With r2SCAN, we obtain for interstitial H in amorphous In-Ga-Zn oxide (In:Ga:Zn = 1:1:4) (charge +1, as a hydroxyl whose O is bonded to Zn at 1.98 Å, In at 2.06 Å, with the next O 1.71 Å from H) (remark: a learned potential made the glass; this method's wavenumbers just missed their lab check) a harmonic O-H stretch wavenumber of 3268 cm-1, a O-H bond length of 0.985 Å and a Bader charge of H of 0.60 e.
Calculations on H_i in a-In-W-O (In:W = 14:1) (q = +1, H attached to an O that binds In at 2.24 Å, 2.36 Å and 2.41 Å, with the second-nearest O 1.78 Å from H) with r2SCAN (remark: a learned potential made the glass; this method's wavenumbers just missed their lab check) yield a harmonic O-H stretch wavenumber of 3469 cm-1, a O-H bond length of 0.980 Å and a Bader charge of H of 0.61 e.
Calculations on amorphous indium gallium zinc oxide (In:Ga:Zn = 4:2:3 in atomic ratio) with interstitial hydrogen (charge state q = -1, hydroxyl with r(O–Zn) = 2.01, 2.26 Å, r(O–In) = 2.32 Å and r(H···O) = 2.21 Å to the next O) with r2SCAN (remark: a learned potential made the glass; this method's wavenumbers just missed their lab check) yield a harmonic O-H stretch wavenumber of 3660 cm-1, a O-H bond length of 0.970 Å and a Bader charge of H of 0.54 e.
Calculations on H_i in a-Ga-Zn-O (Ga:Zn = 1:1) (total charge +1, hydroxyl O with neighbours Ga (1.83 Å) and Zn (2.00 Å), 1.46 Å between H and the next O) with r2SCAN (remark: a learned potential made the glass; this method's wavenumbers just missed their lab check) yield a harmonic O-H stretch wavenumber of 2378 cm-1, a O-H bond length of 1.035 Å and a Bader charge of H of 0.62 e.
Calculations on H_i in a-In-Ga-O (In:Ga = 2:1) (charge state q = -1, hydroxyl with r(O–In) = 2.19, 2.23 Å, r(O–Ga) = 2.24 Å and r(H···O) = 1.99 Å to the next O) with r2SCAN (remark: a learned potential made the glass; this method's wavenumbers just missed their lab check) yield a harmonic O-H stretch wavenumber of 3445 cm-1, a O-H bond length of 0.981 Å and a Bader charge of H of 0.60 e.
With r2SCAN, we obtain for H_i in a-In-Zn-O (In:Zn = 1:2) (charge state q = -1, hydroxyl with r(O–Zn) = 1.99 Å, r(O–In) = 2.17, 2.30 Å and r(H···O) = 1.52 Å to the next O) (remark: a learned potential made the glass; this method's wavenumbers just missed their lab check) a harmonic O-H stretch wavenumber of 2540 cm-1, a O-H bond length of 1.025 Å and a Bader charge of H of 0.62 e.
With r2SCAN, we obtain for interstitial H in amorphous In-Ga-Zn oxide (In:Ga:Zn = 3:1:1) (charge -1, as a hydroxyl whose O is bonded to In at 2.24 Å, In at 2.31 Å, In at 2.65 Å, with the next O 1.83 Å from H) (remark: a learned potential made the glass; this method's wavenumbers just missed their lab check) a harmonic O-H stretch wavenumber of 3489 cm-1, a O-H bond length of 0.979 Å and a Bader charge of H of 0.59 e.
With r2SCAN, we obtain for amorphous indium gallium zinc oxide (In:Ga:Zn = 5:1:3 in atomic ratio) with interstitial hydrogen (charge state -1, hydroxyl group, O–Zn bonds 2.15 and 2.33 Å, O–In bond 2.22 Å, nearest H···O contact 2.28 Å) (remark: a learned potential made the glass; this method's wavenumbers just missed their lab check) a harmonic O-H stretch wavenumber of 3683 cm-1, a O-H bond length of 0.968 Å and a Bader charge of H of 0.57 e.
With r2SCAN, we obtain for H_i in a-InGaZnO₄ (quench rate 270 K/ps) (total charge +1, hydroxyl O with neighbours Ga (1.93 Å) and In (2.35 Å), 2.48 Å between H and the next O) (remark: a learned potential made the glass; this method's wavenumbers just missed their lab check) a harmonic O-H stretch wavenumber of 3591 cm-1, a O-H bond length of 0.975 Å and a Bader charge of H of 0.58 e.
With r2SCAN, we obtain for amorphous indium gallium zinc oxide (In:Ga:Zn = 4:1:1 in atomic ratio) with interstitial hydrogen (charge +1, H bonded to an O whose In neighbours lie at 2.19 and 2.20 Å, next O at 1.72 Å from the H) (remark: a learned potential made the glass; this method's wavenumbers just missed their lab check) a harmonic O-H stretch wavenumber of 3372 cm-1, a O-H bond length of 0.983 Å and a Bader charge of H of 0.61 e.
Calculations on H_i in a-In-Zn-O (In:Zn = 2:1) (charge -1, H bonded to an O whose In neighbours lie at 2.16 and 2.30 Å, next O at 1.92 Å from the H) with r2SCAN (remark: a learned potential made the glass; this method's wavenumbers just missed their lab check) yield a harmonic O-H stretch wavenumber of 3336 cm-1, a O-H bond length of 0.984 Å and a Bader charge of H of 0.59 e.
With r2SCAN, we obtain for H_i in a-In-Zn-O (In:Zn = 1:3) (total charge -1, hydroxyl O with neighbours Zn (1.96 Å) and In (2.08 Å), 2.73 Å between H and the next O) (remark: a learned potential made the glass; this method's wavenumbers just missed their lab check) a harmonic O-H stretch wavenumber of 3416 cm-1, a O-H bond length of 0.976 Å and a Bader charge of H of 0.50 e.
With r2SCAN, we obtain for amorphous indium gallium zinc oxide (In:Ga:Zn = 2:2:1 in atomic ratio) with interstitial hydrogen (charge -1, H bonded to an O whose In neighbours lie at 2.17 and 2.28 Å, next O at 2.17 Å from the H) (remark: a learned potential made the glass; this method's wavenumbers just missed their lab check) a harmonic O-H stretch wavenumber of 3644 cm-1, a O-H bond length of 0.970 Å and a Bader charge of H of 0.57 e.
Calculations on amorphous indium gallium zinc oxide (In:Ga:Zn = 10:1:1 in atomic ratio) with interstitial hydrogen (q = -1, H attached to an O that binds In at 2.08 Å, 2.20 Å and 2.58 Å, with the second-nearest O 1.57 Å from H) with r2SCAN (remark: a learned potential made the glass; this method's wavenumbers just missed their lab check) yield a harmonic O-H stretch wavenumber of 3102 cm-1, a O-H bond length of 0.990 Å and a Bader charge of H of 0.62 e.
With r2SCAN, we obtain for H_i in a-In-Ga-O (In:Ga = 1:2) (charge +1, H bonded to an O whose Ga neighbours lie at 1.92 and 2.04 Å, next O at 1.97 Å from the H) (remark: a learned potential made the glass; this method's wavenumbers just missed their lab check) a harmonic O-H stretch wavenumber of 3583 cm-1, a O-H bond length of 0.973 Å and a Bader charge of H of 0.59 e.
With r2SCAN, we obtain for amorphous indium gallium zinc oxide (In:Ga:Zn = 2:1:2 in atomic ratio) with interstitial hydrogen (charge state q = +1, hydroxyl with r(O–Ga) = 1.96 Å, r(O–In) = 2.26, 2.26 Å and r(H···O) = 1.64 Å to the next O) (remark: a learned potential made the glass; this method's wavenumbers just missed their lab check) a harmonic O-H stretch wavenumber of 2962 cm-1, a O-H bond length of 1.004 Å and a Bader charge of H of 0.63 e.
With r2SCAN, we obtain for H_i in a-Ga-Zn-O (Ga:Zn = 1:5) (total charge -1, hydroxyl O with neighbours Ga (1.87 Å) and Zn (2.16 Å), 2.17 Å between H and the next O) (remark: a learned potential made the glass; this method's wavenumbers just missed their lab check) a harmonic O-H stretch wavenumber of 3637 cm-1, a O-H bond length of 0.971 Å and a Bader charge of H of 0.58 e.
With r2SCAN, we obtain for amorphous indium gallium zinc oxide (In:Ga:Zn = 1:2:1 in atomic ratio) with interstitial hydrogen (charge -1, H bonded to an O whose In neighbours lie at 2.06 and 2.17 Å, next O at 1.76 Å from the H) (remark: a learned potential made the glass; this method's wavenumbers just missed their lab check) a harmonic O-H stretch wavenumber of 3306 cm-1, a O-H bond length of 0.985 Å and a Bader charge of H of 0.60 e.
With r2SCAN, we obtain for amorphous indium gallium zinc oxide (In:Ga:Zn = 1:3:2 in atomic ratio) with interstitial hydrogen (total charge -1, hydroxyl O with neighbours Ga (2.00 Å) and In (2.38 Å), 2.24 Å between H and the next O) (remark: a learned potential made the glass; this method's wavenumbers just missed their lab check) a harmonic O-H stretch wavenumber of 3721 cm-1, a O-H bond length of 0.966 Å and a Bader charge of H of 0.54 e.
With r2SCAN, we obtain for H_i in a-In-Zn-O (In:Zn = 1:5) (q = +1, H attached to an O that binds Zn at 1.99 Å, 2.04 Å and 2.07 Å, with the second-nearest O 1.61 Å from H) (remark: a learned potential made the glass; this method's wavenumbers just missed their lab check) a harmonic O-H stretch wavenumber of 2987 cm-1, a O-H bond length of 0.999 Å and a Bader charge of H of 0.61 e.
With r2SCAN, we obtain for H_i in a-Ga-Zn-O (Ga:Zn = 2:1) (charge -1, H bonded to an O whose Ga neighbours lie at 1.87 and 2.03 Å, next O at 2.38 Å from the H) (remark: a learned potential made the glass; this method's wavenumbers just missed their lab check) a harmonic O-H stretch wavenumber of 3647 cm-1, a O-H bond length of 0.971 Å and a Bader charge of H of 0.60 e.
Calculations on interstitial H in amorphous Ga2O3 (charge +1, as a hydroxyl whose O is bonded to Ga at 1.92 Å, Ga at 2.15 Å, with the next O 2.42 Å from H) with r2SCAN (remark: a learned potential made the glass; this method's wavenumbers just missed their lab check) yield a harmonic O-H stretch wavenumber of 3706 cm-1, a O-H bond length of 0.968 Å and a Bader charge of H of 0.57 e.
With r2SCAN, we obtain for amorphous indium gallium zinc oxide (In:Ga:Zn = 1:1:2 in atomic ratio) with interstitial hydrogen (charge state q = -1, hydroxyl with r(O–Ga) = 1.90 Å, r(O–In) = 2.22, 2.47 Å and r(H···O) = 1.48 Å to the next O) (remark: a learned potential made the glass; this method's wavenumbers just missed their lab check) a harmonic O-H stretch wavenumber of 2334 cm-1, a O-H bond length of 1.038 Å and a Bader charge of H of 0.63 e.
With r2SCAN, we obtain for amorphous indium gallium zinc oxide (In:Ga:Zn = 2:3:1 in atomic ratio) with interstitial hydrogen (total charge +1, hydroxyl O with neighbours Ga (1.90 Å) and In (2.09 Å), 1.67 Å between H and the next O) (remark: a learned potential made the glass; this method's wavenumbers just missed their lab check) a harmonic O-H stretch wavenumber of 3276 cm-1, a O-H bond length of 0.983 Å and a Bader charge of H of 0.63 e.
Calculations on amorphous indium gallium zinc oxide (In:Ga:Zn = 3:2:1 in atomic ratio) with interstitial hydrogen (charge state q = +1, hydroxyl with r(O–Ga) = 2.10 Å, r(O–In) = 2.15, 2.40 Å and r(H···O) = 1.7 Å to the next O) with r2SCAN (remark: a learned potential made the glass; this method's wavenumbers just missed their lab check) yield a harmonic O-H stretch wavenumber of 3011 cm-1, a O-H bond length of 1.002 Å and a Bader charge of H of 0.62 e.
Calculations on amorphous indium gallium zinc oxide (In:Ga:Zn = 1:4:1 in atomic ratio) with interstitial hydrogen (total charge +1, hydroxyl O with neighbours Ga (1.84 Å) and Zn (2.05 Å), 1.96 Å between H and the next O) with r2SCAN (remark: a learned potential made the glass; this method's wavenumbers just missed their lab check) yield a harmonic O-H stretch wavenumber of 3434 cm-1, a O-H bond length of 0.981 Å and a Bader charge of H of 0.62 e.
With r2SCAN, we obtain for interstitial H in amorphous In-Ga-Zn oxide (In:Ga:Zn = 3:1:2) (charge +1, as a hydroxyl whose O is bonded to Zn at 1.99 Å, In at 2.21 Å, In at 2.45 Å, with the next O 2.27 Å from H) (remark: a learned potential made the glass; this method's wavenumbers just missed their lab check) a harmonic O-H stretch wavenumber of 3699 cm-1, a O-H bond length of 0.967 Å and a Bader charge of H of 0.57 e.
With r2SCAN, we obtain for H_i in a-In-Ga-O (In:Ga = 3:1) (charge state q = +1, hydroxyl with r(O–Ga) = 2.11 Å, r(O–In) = 2.27, 2.57 Å and r(H···O) = 1.93 Å to the next O) (remark: a learned potential made the glass; this method's wavenumbers just missed their lab check) a harmonic O-H stretch wavenumber of 3551 cm-1, a O-H bond length of 0.974 Å and a Bader charge of H of 0.59 e.
Calculations on amorphous indium gallium zinc oxide (In:Ga:Zn = 2:1:3 in atomic ratio) with interstitial hydrogen (charge: +1, species: hydroxyl, metal neighbors of O: Ga 1.98 Å, Zn 2.25 Å, In 2.29 Å, H to next O: 2.3 Å) with r2SCAN (remark: a learned potential made the glass; this method's wavenumbers just missed their lab check) yield a harmonic O-H stretch wavenumber of 3588 cm-1, a O-H bond length of 0.975 Å and a Bader charge of H of 0.59 e.
Calculations on H_i in a-In-Ga-O (In:Ga = 1:1) (total charge +1, hydroxyl O with neighbours Ga (2.04 Å) and In (2.09 Å), 1.73 Å between H and the next O) with r2SCAN (remark: a learned potential made the glass; this method's wavenumbers just missed their lab check) yield a harmonic O-H stretch wavenumber of 3344 cm-1, a O-H bond length of 0.982 Å and a Bader charge of H of 0.61 e.
With r2SCAN, we obtain for amorphous indium tin zinc oxide (In:Sn:Zn = 3:1:2 in atomic ratio) with interstitial hydrogen (charge -1, as a hydroxyl whose O is bonded to Zn at 2.05 Å, Zn at 2.19 Å, In at 2.22 Å, In at 2.54 Å, with the next O 1.69 Å from H) (remark: a learned potential made the glass; this method's wavenumbers just missed their lab check) a harmonic O-H stretch wavenumber of 3048 cm-1, a O-H bond length of 0.996 Å and a Bader charge of H of 0.61 e.
Calculations on amorphous indium gallium zinc oxide (In:Ga:Zn = 2:1:1 in atomic ratio) with interstitial hydrogen (charge state q = -1, hydroxyl with r(O–Zn) = 2.04 Å, r(O–In) = 2.19, 2.48 Å and r(H···O) = 2.1 Å to the next O) with r2SCAN (remark: a learned potential made the glass; this method's wavenumbers just missed their lab check) yield a harmonic O-H stretch wavenumber of 3452 cm-1, a O-H bond length of 0.981 Å and a Bader charge of H of 0.61 e.